compound; space group; case; functional; remark; magnetic moment [μB/atom]
VMn2Tl; Fm-3m; same cell size and shape as VMn2Al; GGA-PBEsol; doubtful; 0.44
MnFeNi6; P4/mmm; under biaxial strain of +1.5% in the (100) plane, other dimensions fixed; LDA; -; 1.25
PVSe4; P-6m2; -; LDA; -; 0.13
NaCl-type NdS; -; under uniaxial strain of +1.2% in the [001] direction; GGA-PBEsol; -; 1.83
MgCo2O3; Cmc2_1; -; GGA-PBE; -; 1.00
MnFePtCo9; P3m1; +2% biaxial strain in the (0001) plane, other dimensions held; GGA-PBE; -; 1.79
CaMn4O9; P4/n; -; r²SCAN; -; 0.86
Eu4Hf3TiO12; P4/mmm; -; PBE+U; -; 1.40
Zr2VN3; C2/m; +2% biaxial strain in the (001) plane; GGA-PBEsol; -; 0.00
Ag6Ni6MnO14; R-3; -; r²SCAN; -; 0.33
CoPtCu; P3m1; -; LDA; -; 0.61
CuV2O6; P-1; +1.5% biaxial strain in the (010) plane; GGA-PBEsol; -; 0.11